rev-vdW-DF2 predicts that the band of the Si-O stretch of OH bonded to Si (mixed with the motion of the slab's own bonds; the lower in wavenumber of 2 such; one mode per cell) at the reacting site before the step O-H* + O-HfI3* → (O)2HfI2* + HI (earlier: HfI4 binds at O-H and loses I as HI) on a-SiO2 terminated by OH at an areal density of 4.1 nm⁻² (1.5 nm² surface cell) (remark: such values missed their lab check in r2SCAN+rVV10; one small patch, and a learned potential made the glass) has a band position (harmonic approximation) of 956 1/cm.